Calculated properties

* Pb$_2$SnSSe$_2$(11$\bar{2}$0) surface (space group P$\bar{3}$m1), thickness t = 8.5 Å: HISS (remark: doubtful: it includes the strain energy of another functional's geometry) surface energy per unit area 0.19 J m⁻²
* Nb$_2$MoCo(110) surface (space group P4/mmm), thickness t = 6.7 Å: PBEsol+DMFT max. long-lived d moment (PM state) 0.710 Bohr magnetons, maximum short-time (τ = 0) d-shell moment 1.776 Bohr magnetons, effective mass enhancement 1.473
* RbCuTe$_3$ (space group C2/c): PET-OMAD-S (machine-learned potential) (remark: doubtful: it relaxed to a cell whose proportions differ from the given one's by over 8%) average volume per atom 31.1 Å3/atom
* FeSi2 (space group P4/mmm): TM average DOS within approximately ±0.2 eV of the Fermi level 0.400 states/eV per atom, average Fermi velocity 2.433 10⁵ m/s
* CuAu$_5$Sn$_4$(110) surface (space group I4), thickness t = 11.8 Å: r2SCAN vacuum work function 4.35 eV
* TaPt(001) surface (space group Pmma), thickness t = 5.0 Å: PBEsol surface energy per unit area 2.58 J m⁻²
* LaPt2Ga (space group Pnma): PBEsol average DOS within approximately ±0.4 eV of the Fermi level 0.508 states/eV per atom
* Cu$_3$PtZn (space group C2/c): PBEsol average DOS within approximately ±0.4 eV of the Fermi level 0.330 states/eV per atom